Simulation summary

Compound; Symmetry; Case; Method; Work function Φ [eV]
Ba7SrPd3 intermetallic; Cm, monoclinic; (110) face, top layer BaSr, then 2 Ba; r2SCAN+rVV10; 2.49
VRh intermetallic; Cmmm, orthorhombic; (100) face, top layer V, then V; r²SCAN; 4.02
LaMnCoSi2 (lanthanum manganese cobalt silicide); I-4m2, tetragonal; (001) face, top layer La, then Si; r²SCAN; 2.43
Cu3Sn intermetallic; Pm-3m, cubic; (110) face, top layer half a plane of CuSn, then 2 Cu; r²SCAN; 4.61
La3Au4Al2 intermetallic; C2/m, monoclinic; (20-1) face, top layer La, then Au; r²SCAN; 2.63
WNiLa3O6S3; P63/m, hexagonal; (10-10) face, top layer 2 O, then La; r²SCAN; 4.52
LaZn4; Cmcm; (101) surface, ending in Zn over LaZn2; r²SCAN; 3.74
MnNb4S8 (manganese niobium sulfide); P63/mmc, hexagonal; (10-11) face, top layer half a plane of S, then 2 S and 4 Nb; r²SCAN; 5.10
CsCl-type RhMn; -; (110) face, top layer RhMn, then RhMn; r²SCAN; 4.57
Nb21S8 (niobium sulfide); I4/m, tetragonal; (110) face, top layer S, then Nb and NbS; r²SCAN; 4.07
BaPdSb (barium palladium antimonide); P-6m2, hexagonal; (0001) face, top layer half a plane of Ba, then PdSb; r2SCAN+rVV10; 1.51
Fe5Al4Si; P4/mmm; (001) surface, ending in Fe over Al and Fe; r²SCAN; 4.30
Cr7Al45; C2/m; (001) surface, ending in Al over 2 Al and 2 Al; r²SCAN; 4.17
rock salt yttrium phosphide; Fm-3m, cubic; (111) face, top layer half a plane of P, then Y; r²SCAN; 5.38
Al8Ge (aluminum germanide); I4/mmm, tetragonal; (100) face, top layer 3 Al, then 3 Al; r²SCAN; 4.09
HoAu2 intermetallic; I4/mmm, tetragonal; (110) face, top layer HoAu2, then HoAu2; r²SCAN; 3.86
YZr3N4 (yttrium zirconium nitride); Cmmm, orthorhombic; (010) face, top layer Zr2N2, then YZrN2; r²SCAN; 2.17
MnCoAl2 intermetallic; P4/mmm, tetragonal; (100) face, top layer 2 Al, then MnCo; r²SCAN; 3.37
YPtIn; P-62m; (11-21) surface, ending in 2 Pt over 2 Y; r²SCAN; 3.68
Nb3Cr3N (niobium chromium nitride); Fd-3m, cubic; (100) face, top layer half a plane of Cr2N2, then 2 Cr; r²SCAN; 4.12
AuIn2; P21/m; (001) surface, ending in half a plane of In over In; r²SCAN; 4.11
Ga2Au2AgMgY3; Amm2, orthorhombic; (102) face, top layer 2 Au, then 2 Y; r²SCAN; 3.61
Nb2MoRh intermetallic; P4/mmm, tetragonal; (100) face, top layer 2 Nb, then MoRh; r²SCAN; 4.03
La2RhIn8 intermetallic; P4/mmm, tetragonal; (100) face, top layer La2RhIn3, then 5 In; r²SCAN; 3.36
PrRh3C (praseodymium rhodium carbide); Pm-3m, cubic; (110) face, top layer half a plane of Rh, then PrRhC; r²SCAN; 3.54
LaMnIrGe2 (lanthanum manganese iridium germanide); I-4m2, tetragonal; (001) face, top layer half a plane of La, then Ge; r²SCAN; 2.10
Fe5SiB2; I4/mcm, tetragonal; (110) face, top layer 2 Fe, then Fe2Si2; r²SCAN; 4.63
Zr2Cr3Mn intermetallic; C2/m, monoclinic; (001) face, top layer 3 Cr, then Zr; r²SCAN; 4.40
Nb3Te4 (niobium telluride); P63/m, hexagonal; (21-30) face, top layer Nb, then half a plane of Te, half a plane of Te, Nb, Te, Nb, Nb, Te, 2 Te, half a plane of Te and Te; r2SCAN+rVV10; 3.84
Zn2Ir2RuMgY3; Amm2, orthorhombic; (011) face, top layer half a plane of Mg, then Ir; r²SCAN; 3.61
GdNiZn intermetallic; P-62m, hexagonal; (0001) face, top layer Ni2Zn3, then Gd3Ni; r²SCAN; 4.03
Cr8P5 (chromium phosphide); Amm2, orthorhombic; (031) face, top layer Cr, then Cr and P; r²SCAN; 3.90